Zr2TaC3 (Immm) was studied in PET-OMAD-S (machine-learned potential), where its formation energy referenced to the Fm-3m phases of TaC and ZrC equals -65.04 meV per atom.
Within PW91, ZrTaC2 (P4/mmm) (remark: doubtful: it includes the strain energy of another functional's geometry) is found to have a formation energy referenced to the Fm-3m phases of TaC and ZrC of -5.673 meV per atom.
Within PW91, ZrTa3C4 (Pm-3m, No. 221) (remark: doubtful: it includes the strain energy of another functional's geometry) is found to have a formation energy referenced to the Fm-3m phases of TaC and ZrC of -7.294 meV per atom.